| Compound | Symmetry | System | Method | Remark | Result |
|---|---|---|---|---|---|
| Ge2SiN4 | Cc | neutral N vacancy (site 4 of 4), 28-atom cell | GGA-PBEsol | doubtful: the cell isn't fully relaxed | total spin magnetic moment of the cell 0.470 Bohr magnetons; largest local spin magnetic moment μ_spin 0.039 Bohr magnetons |
| chalcopyrite MgSnP2 | - | neutral missing Sn atom, 32-atom cell | GGA-PBE | - | total spin magnetic moment of the cell 2 Bohr magnetons; largest local spin magnetic moment μ_spin 0.183 Bohr magnetons |
| Mg4GeSiO8 | P3m1 | Mg-site Ag (site 2 of 2), 25% Ag | r2SCAN meta-GGA | - | total spin magnetic moment of the cell 1 Bohr magnetons; largest local spin magnetic moment μ_spin 0.461 Bohr magnetons |
| GeSiO4 | Cmmm | O-site N (next to 1 Ge and 2 Si), under +2% of biaxial strain in the (001) plane ({001} on the underlying tetragonal axes), 12.5% N | r2SCAN meta-GGA | - | total spin magnetic moment of the cell 1 Bohr magnetons; largest local spin magnetic moment μ_spin 0.628 Bohr magnetons |
| SiGe | P63mc | neutral Ge vacancy (site 1 of 2), 32-atom cell | GGA-PBEsol | doubtful | total spin magnetic moment of the cell 0.183 Bohr magnetons; largest local spin magnetic moment μ_spin 0.022 Bohr magnetons |
| TiSiC2 | P63mc | neutral H interstitial, 32-atom cell | mBJ | doubtful: the moment doesn't fit the electron count, so bands are partly filled on this k-mesh | total spin magnetic moment of the cell 0.865 Bohr magnetons; largest local spin magnetic moment μ_spin 0.120 Bohr magnetons |
| YN | P63/mmc | N-site C, 1 in 24 | GGA-PBEsol | doubtful: the moment doesn't fit the electron count, so bands are partly filled on this k-mesh | total spin magnetic moment of the cell 0.750 Bohr magnetons; largest local spin magnetic moment μ_spin 0.377 Bohr magnetons |
| Ga2PAs | R3m | neutral antisite Ga on the P sublattice (site 2 of 2), 32-atom cell | GGA-PBE | doubtful | total spin magnetic moment of the cell 0.109 Bohr magnetons; largest local spin magnetic moment μ_spin 0.012 Bohr magnetons |
| WSeTe | - | W-site Bi in a sheet, 1 in 12 | r2SCAN meta-GGA | - | total spin magnetic moment of the cell 1 Bohr magnetons; largest local spin magnetic moment μ_spin 0.270 Bohr magnetons |
| GaN | I-4m2 | N-site C, under -2.4% of biaxial strain in the (001) plane, 1 in 16 | r2SCAN meta-GGA | doubtful: the moment doesn't fit the electron count, so bands are partly filled on this k-mesh | total spin magnetic moment of the cell 0.750 Bohr magnetons; largest local spin magnetic moment μ_spin 0.179 Bohr magnetons |
| ScGa4Al3N8 | Pm | neutral Al vacancy (site 3 of 3), 32-atom cell | r2SCAN meta-GGA | - | total spin magnetic moment of the cell 3.001 Bohr magnetons; largest local spin magnetic moment μ_spin 0.559 Bohr magnetons |
| Li2BiNbO6 | R-3 | Nb-site Zr, 1 in 4 | WC | doubtful: the moment doesn't fit the electron count, so bands are partly filled on this k-mesh | total spin magnetic moment of the cell 0.851 Bohr magnetons; largest local spin magnetic moment μ_spin 0.057 Bohr magnetons |
| YInO3 | R32 | neutral missing Y atom, 30-atom cell | TPSS | - | total spin magnetic moment of the cell 3 Bohr magnetons; largest local spin magnetic moment μ_spin 0.622 Bohr magnetons |
| delafossite LaCuO2 | - | neutral missing Cu atom, under -1.5% of biaxial strain in the (0001) plane (on the ordered crystal's own axes), 28-atom cell | PBEsol+U | - | total spin magnetic moment of the cell 1 Bohr magnetons; largest local spin magnetic moment μ_spin 0.056 Bohr magnetons |
| GeBi2Te4 | - | As substituting for Te (next to 3 Bi) in a sheet, 1 in 16 | r2SCAN meta-GGA | doubtful | total spin magnetic moment of the cell 0.333 Bohr magnetons; largest local spin magnetic moment μ_spin 0.035 Bohr magnetons |
| 3C-SiC | F-43m | B substituting for C, 1 in 27 | WC | doubtful: the moment doesn't fit the electron count, so bands are partly filled on this k-mesh | total spin magnetic moment of the cell 0.778 Bohr magnetons; largest local spin magnetic moment μ_spin 0.111 Bohr magnetons |
| HfTi3O8 | Cmmm | neutral missing Ti atom (site 2 of 2), 24-atom cell | GGA-PBEsol | doubtful: the moment doesn't fit the electron count, so bands are partly filled on this k-mesh | total spin magnetic moment of the cell 3.657 Bohr magnetons; largest local spin magnetic moment μ_spin 0.343 Bohr magnetons |
| MgZnO2 | R-3m | Zn-site Cu, under +1% of biaxial strain in the (0001) plane ({111} on the underlying cubic axes), 1 in 7 | PBEsol+U | - | total spin magnetic moment of the cell 1 Bohr magnetons; largest local spin magnetic moment μ_spin 0.555 Bohr magnetons |
| AlBN2 | Pmc21 | Al-site Cd, 1 in 8 | GGA-PBEsol | doubtful: the moment doesn't fit the electron count, so bands are partly filled on this k-mesh | total spin magnetic moment of the cell 0.883 Bohr magnetons; largest local spin magnetic moment μ_spin 0.141 Bohr magnetons |
| InAlO3 | R32 | O-site N (next to 2 Al and 2 In), 1 in 24 | PBEsol+D3(BJ) | - | total spin magnetic moment of the cell 1 Bohr magnetons; largest local spin magnetic moment μ_spin 0.666 Bohr magnetons |
| CuAu-ordered InAlAs2 | P-4m2 | neutral native As interstitial, 32-atom cell | SCAN | doubtful | total spin magnetic moment of the cell 0.989 Bohr magnetons |
| HfSn3S8 | Cm | Sn-site Bi (site 3 of 3), 1 in 6 | PBE+D3(BJ) | doubtful: it relaxed to a cell whose proportions differ from the given one's by over 8% | total spin magnetic moment of the cell 0.699 Bohr magnetons; largest local spin magnetic moment μ_spin 0.065 Bohr magnetons |
| Ge3Si3N8 | P31c | Ge-site Sb, 1 in 6 | r2SCAN meta-GGA | - | total spin magnetic moment of the cell 0.999 Bohr magnetons; largest local spin magnetic moment μ_spin 0.201 Bohr magnetons |
| CuCrS2 | R3m | S-site Cl (6-fold site), 1 in 14 | WC | doubtful: the moment doesn't fit the electron count, so bands are partly filled on this k-mesh | total spin magnetic moment of the cell 21.46 Bohr magnetons; largest local spin magnetic moment μ_spin 2.785 Bohr magnetons |
| LiHS | Ama2 | neutral H interstitial, 48-atom cell | GGA-PBEsol | - | total spin magnetic moment of the cell 0.968 Bohr magnetons; largest local spin magnetic moment μ_spin 0.291 Bohr magnetons |
| rutile (TiO2) | - | neutral missing O atom, 24-atom cell | DFT-LDA | doubtful | total spin magnetic moment of the cell 0.278 Bohr magnetons; largest local spin magnetic moment μ_spin 0.041 Bohr magnetons |
| CdZnO2 | Pmm2 | neutral missing Zn atom, under +1% of biaxial strain in the (100) plane (on the ordered crystal's own axes), 32-atom cell | GGA-PBE | doubtful: the moment doesn't fit the electron count, so bands are partly filled on this k-mesh | total spin magnetic moment of the cell 1.646 Bohr magnetons; largest local spin magnetic moment μ_spin 0.185 Bohr magnetons |
| NaGaSi2O6 | C2/c | Cd substituting for Ga, 1 in 4 | GGA-PBE | doubtful: a missing or small moment may come from starting with too little spin, or none | total spin magnetic moment of the cell 0.000 Bohr magnetons; largest local spin magnetic moment μ_spin 0.000 Bohr magnetons |
| K2S | Fm-3m | neutral missing K atom, 24-atom cell | GGA-PBEsol | - | total spin magnetic moment of the cell 1 Bohr magnetons; largest local spin magnetic moment μ_spin 0.101 Bohr magnetons |
| ZnSnAs2 | P3m1 | neutral missing Sn atom, 36-atom cell | HSE06@PBE | - | total spin magnetic moment of the cell 0.000 Bohr magnetons; largest local spin magnetic moment μ_spin 0.000 Bohr magnetons |
| Ge2CO2 | I-4m2 | neutral missing Ge atom, 25-atom cell | PBE+D3(BJ) | - | total spin magnetic moment of the cell 2 Bohr magnetons; largest local spin magnetic moment μ_spin 0.582 Bohr magnetons |
| Sc3Al2N5 | R-3m | Al-site Mg, 25% Mg | GGA-PBE | doubtful | total spin magnetic moment of the cell 0.081 Bohr magnetons; largest local spin magnetic moment μ_spin 0.034 Bohr magnetons |